1. rhombohedral ZnCa$_{4}$S$_{5}$ (R$\bar{3}$m), with the lattice vectors of Ca$_{4}$ZnSe$_{5}$: DFT-HSE06 computed smallest direct gap 3.136 eV